When hexagonal lithium peroxide (gap: G0W0) is calculated with G₀W₀@r2SCAN, the calculated lowest direct QP bandgap (G0W0, before subtracting the exciton binding energy) is 6.15 eV.
We ran G₀W₀@r2SCAN on orthorhombic tin tungstate (gap: G0W0) and found that its calculated lowest direct QP bandgap (G0W0, before subtracting the exciton binding energy) is 2.62 eV.
We ran G₀W₀@r2SCAN on monoclinic Li<sub>13</sub>P<sub>4</sub>NO<sub>15</sub> (Pm, monoclinic) (gap: G0W0) and found that its calculated lowest direct QP bandgap (G0W0, before subtracting the exciton binding energy) is 7.36 eV.
When monoclinic Ti<sub>3</sub>K<sub>2</sub>O<sub>7</sub> (P2<sub>1</sub>/m, monoclinic) (gap: G0W0) is calculated with G₀W₀@r2SCAN, the calculated lowest direct QP bandgap (G0W0, before subtracting the exciton binding energy) is 5.27 eV.
We ran G₀W₀@r2SCAN on pseudowollastonite-type SrGeO3 (C2/c) (gap: G0W0) and found that its calculated lowest direct QP bandgap (G0W0, before subtracting the exciton binding energy) is 6.48 eV.
When monoclinic P<sub>8</sub>O<sub>17</sub> (Pm, monoclinic) (gap: G0W0) is calculated with G₀W₀@r2SCAN, the calculated lowest direct QP bandgap (G0W0, before subtracting the exciton binding energy) is 5.96 eV.
When triclinic SnCa<sub>2</sub>Sr<sub>3</sub>S<sub>6</sub> (P1, triclinic) (gap: G0W0) is calculated with G₀W₀@r2SCAN, the calculated lowest direct QP bandgap (G0W0, before subtracting the exciton binding energy) is 3.36 eV.
We ran G₀W₀@r2SCAN on K2Si2O5 (C2/c) (gap: G0W0) and found that its calculated lowest direct QP bandgap (G0W0, before subtracting the exciton binding energy) is 7.67 eV.
We ran G₀W₀@r2SCAN on P4O9 (Pm) (gap: G0W0) and found that its calculated lowest direct QP bandgap (G0W0, before subtracting the exciton binding energy) is 6.90 eV.